DFT results

Pb3RuLa5 [P63/mcm] by r2SCAN -> mean atomic volume 32.6 Å³/atom
Na4OBr2 [I4/mmm] by r2SCAN -> EFG tensor eigenvalue Vzz for O 0.64 ×10²¹ V/m², (Vxx − Vyy)/Vzz at the O site 0.00, magnitude of CQ(O) 0.395 MHz, position of the highest-frequency peak in the oxygen NQR spectrum 0.119 MHz, EFG tensor eigenvalue Vzz for Br -0.28 ×10²¹ V/m², (Vxx − Vyy)/Vzz at the Br site 0.00
TiTaMn4 [F-43m] by r2SCAN -> interband ε2 at 3 eV 21, interband ε2 at 5 eV 10
C13H13Cl2CuN3OS [P-1] by r²SCAN+rVV10 -> average net Bader charge per Cl atom -0.64 e
Sn4InIr3Sr2 [P-4m2] by r2SCAN -> color coordinate L* 78, redness (a*) -6, color parameter b* 12, C* 14
Zn2PdSrGe [Imm2] by r2SCAN -> n(Ge 4p) per atom summed over filled states 3.8, normalized first moment of the occupied Ge 4p projected density of states about EF -2.68 eV
Pd2Rh5Fe [I4/mmm] by r2SCAN -> site-resolved magnetic moment (Fe) 3.40 μB, site-resolved magnetic moment (Pd) 0.21 μB
Ti5PdPt2 [P-4m2] by r2SCAN -> EFG tensor eigenvalue Vzz for Pd 15.4 ×10²¹ V/m², (Vxx − Vyy)/Vzz at the Pd site 0.00, magnitude of CQ(Pd) 246 MHz, position of the highest-frequency peak in the palladium NQR spectrum 73.7 MHz
Cu3Bi [P-3m1] by r²SCAN+rVV10 -> formation enthalpy 0.11 eV/atom
AgYEuTe3 [Cmcm] by r²SCAN+rVV10 -> conduction-band density-of-states effective mass 0.77 m_e, effective density of states in the conduction band at 300 K 1.7e+19 per cm³, energy of the next same-spin conduction band above the lowest conduction band 0.11 eV, separation between the spin-up and spin-down conduction band minima 0.06 eV, hole mass 34 m_e, m*_DOS,h 14 m_e
Bi7O6F9 [Aem2] by r2SCAN -> energy above the hull (EAH) 50 meV atom⁻¹, cohesive energy (E_coh) 3.89 eV/atom, density 8.32 g cm⁻³, formation energy per atom including spin-orbit coupling -1.868 eV/atom
KCsSeO3 [P-3m1] by r2SCAN -> average net Bader charge per Cs atom 0.86 e, average net Bader charge per K atom 0.87 e, average net Bader charge per Se atom 1.92 e, average net Bader charge per O atom -1.22 e